First-principles data

According to r²SCAN, FeS (space group P63mc) has a net magnetization of 0.00 Bohr magnetons per atom. According to r2SCAN+rVV10, TaCs₃S₄ (space group P2₁3) has a net magnetization of 0.00 Bohr magnetons per atom. At the r²SCAN level, Be₃B₂O₆ (space group R3) shows a net magnetization of 0.00 Bohr magnetons per atom. According to r²SCAN, K2Se3 (space group Cmc21) has a net magnetization of 0.00 Bohr magnetons per atom. At the r2SCAN+rVV10 level, Rb2Sb4S7 (space group P21/c) shows a net magnetization of 0.00 Bohr magnetons per atom. According to GGA-PBE, DyRbO₂ (space group R-3m) (remark: 4f moments left out) has a net magnetization of 0.00 Bohr magnetons per atom. According to r²SCAN, LiMnBi (space group P4/nmm) has a net magnetization of 0.00 Bohr magnetons per atom. According to r2SCAN+rVV10, MnLi₂N₂ (space group Ibam) has a net magnetization of 0.00 Bohr magnetons per atom.